{"compound": "L12 TiRh3", "system": "Cu_Rh, substitution level 1/24", "method": "LDA", "remark": "doubtful: it includes the strain energy of another functional's geometry", "ΔE_sub [eV]": 0.51}
{"compound": "Ca2SnO4 (calcium orthostannate)", "space_group": "Pbam", "system": "Y_Ca, substitution level 1/8", "method": "r²SCAN", "ΔE_sub [eV]": 0.06}
{"compound": "CuSnSb", "space_group": "F-43m", "system": "Ni_Cu, substitution level 1/8", "method": "PET-OMat-S+D3(BJ) (machine-learned potential)", "ΔE_sub [eV]": -0.63}
{"compound": "NaAgF2", "space_group": "R-3m", "system": "Hg_Na, substitution level 1/7", "method": "SevenNet-l3i5 (machine-learned potential)", "ΔE_sub [eV]": 3.89}
{"compound": "AlB2 (aluminum diboride)", "space_group": "P6/mmm", "system": "Si_Al, substitution level 1/8", "method": "OFR2", "ΔE_sub [eV]": 2.00}
{"compound": "Mg2YPd5", "space_group": "I4/mmm", "system": "Pb substituting for Mg, 1 in 8", "method": "SevenNet-0 (machine-learned potential)", "ΔE_sub [eV]": 1.27}
{"compound": "Mo2Co2Ni3Si8", "space_group": "R3m", "system": "As substituting for Si (site 6 of 8), 1 in 24", "method": "PBEsol", "ΔE_sub [eV]": 0.43}
{"compound": "cation-ordered rock salt lithium orthoniobate", "system": "Fe_Nb, substitution level 1/4", "method": "HSE06", "remark": "doubtful", "ΔE_sub [eV]": 7.03}
{"compound": "Bi2Pd", "space_group": "Pa-3", "system": "Pb_Bi, substitution level 1/16", "method": "MS-PBEl", "remark": "doubtful: it includes the strain energy of another functional's geometry", "ΔE_sub [eV]": 0.21}
{"compound": "HfSnS4", "space_group": "C2/m", "system": "Ti_Sn, substitution level 1/6", "method": "r²SCAN+D3(BJ)", "ΔE_sub [eV]": -3.00}
{"compound": "MgZrPtAg", "space_group": "F-43m", "system": "Ta_Zr, substitution level 1/8", "method": "PET-OMat-S (machine-learned potential)", "ΔE_sub [eV]": 1.28}
{"compound": "KClF6", "space_group": "R-3", "system": "Se_Cl, substitution level 1/4", "method": "PBEsol", "ΔE_sub [eV]": -5.62}
{"compound": "TiS (titanium monosulfide)", "space_group": "P-6m2", "system": "Au_Ti, substitution level 1/18", "method": "PET-MAD-S 1.6 (machine-learned potential)", "ΔE_sub [eV]": 4.12}
{"compound": "IrNi7GeSi7", "space_group": "Pm", "system": "Zn substituting for Ni (site 7 of 7), 1 in 14", "method": "PBEsol", "ΔE_sub [eV]": 1.82}
{"compound": "Hf2TiNbSi8", "space_group": "Pm", "system": "Ta_Hf (site 1 of 2), substitution level 1/4", "method": "PBEsol", "ΔE_sub [eV]": 0.89}
{"compound": "LaScGa2", "space_group": "P4/mmm", "system": "Sr_La, substitution level 1/8", "method": "PBEsol", "ΔE_sub [eV]": 0.62}
{"compound": "AgInSe2", "space_group": "R-3m", "system": "Cd substituting for Ag, 1 in 7", "method": "PBEsol", "ΔE_sub [eV]": -0.95}
{"compound": "MgCd5S2Te4", "space_group": "P3m1", "system": "Sb_Te (site 3 of 4), substitution level 1/12", "method": "PET-OMat-S+D3(BJ) (machine-learned potential)", "ΔE_sub [eV]": 1.46}
{"compound": "SrPd2GeP", "space_group": "I4mm", "system": "Li substituting for Pd, 1 in 10", "method": "PBEsol", "ΔE_sub [eV]": 0.06}
{"compound": "W3MoCrN5", "space_group": "P3m1", "system": "Zr_W (site 2 of 3), substitution level 1/12", "method": "r²SCAN+SOC", "ΔE_sub [eV]": -3.86}
{"compound": "LaPt4Ag", "space_group": "F-43m", "system": "Ni substituting for Pt, 1 in 16", "method": "HSE06", "ΔE_sub [eV]": 0.88}
{"compound": "tetragonal spinel GeCu2O4", "system": "Si_Ge, substitution level 1/4", "method": "SOGGA", "ΔE_sub [eV]": -3.01}
{"compound": "La2NiCuGe4", "space_group": "C2", "system": "Ga substituting for Ge (site 2 of 4), 1 in 16", "method": "PBEsol", "ΔE_sub [eV]": 0.24}
{"compound": "In4Al3Sb7", "space_group": "Imm2", "system": "Cd_In (site 2 of 2), substitution level 1/8", "method": "HSE06", "remark": "doubtful: it includes the strain energy of another functional's geometry", "ΔE_sub [eV]": 0.80}